Calculated properties

Si substituting for Mo at the coincidence interface of tetragonal MoSi2(110) with N-terminated wurtzite AlN(000-1), substituting on the most open Mo site, one antisite atom per 0.71 nm², matched at 4:9 surface cells, rotated by 0.1°, AlN strained by -2.8% and -3.1%
functional: DFT-r2SCAN
remark: not checked against measurements; an idealized interface, with no sites tried inside the AlN
bulk-to-segregation-site energy difference for the solute, substitutional in bulk MoSi₂ as reference (negative = exothermic segregation): -3.24 eV

Cl substituting for Mo at the coincidence interface of tetragonal MoSi2(110) with Si-terminated 3C-SiC(111), solute in place of Mo, 0.5 Å away from the interface plane, areal density one solute per 0.71 nm², 4:9 cell matching, rotation angle 0.1°, SiC in-plane strains of -2% and -2.3%
functional: DFT-r2SCAN
remark: not checked against measurements; an idealized interface, with no sites tried inside the SiC; the solute relaxes over 1 Å off that site
bulk-to-segregation-site energy difference for the solute, substitutional in bulk MoSi₂ as reference (negative = exothermic segregation): -3.51 eV

S substituting for Si at the coincidence interface of tetragonal MoSi2(110) with Ti(0001), substituting on the most open Si site, one solute atom per 0.71 nm², matched at 4:9 surface cells, rotated by 0.1°, Ti strained by 2.8% and 2.5%
functional: DFT-r2SCAN
remark: not checked against measurements; an idealized interface, with no sites tried inside the Ti; a lower structure may exist; a lower, rearranged form isn't counted
bulk-to-segregation-site energy difference for the solute, substitutional in bulk MoSi₂ as reference (negative = exothermic segregation): -1.31 eV

B substituting for Si at the coincidence interface of tetragonal MoSi2(110) with β-Si3N4(0001), one solute per 0.53 nm² of interface, lattice-matched at 3:1 surface cells with a 29.9° twist, mismatch strain of 3.1% and 2.8% taken up by Si₃N₄
functional: DFT-PBEsol
remark: not checked against measurements; an idealized interface, with no sites tried inside the Si3N4; the solute relaxes over 1 Å off that site
minimum segregation energy over all sites, relative to a substitutional site in bulk MoSi₂ (negative if bound): -0.59 eV